1. (11-20)-oriented ScHfSi surface (space group #194), 4.7 Å film: RPBE electronic DOS in a window of about ±0.2 eV centered on the Fermi energy 1.211 states/eV per atom
2. MgSiN2 (space group R3m): PBE atomic volume 11.1 Å^3/atom